{"formula": "Hf4SiN3", "sg": "P63/mmc", "xc": "HSE06", "remark": "doubtful: the k-mesh, or the interpolation on it, may be too coarse", "electronic density of states near the Fermi level (within about 0.4 eV) [states/eV per atom]": 0.312}